DFT results

formula  space group  theory  result
LiPt2Al  Fm-3m  r²SCAN+rVV10  magnetization M 0.00 μB per atom
BaSr2IF5  P4/nmm  r2SCAN meta-GGA  theoretical density 4.65 g/cm^3; atomisation energy per atom 5.10 eV atom⁻¹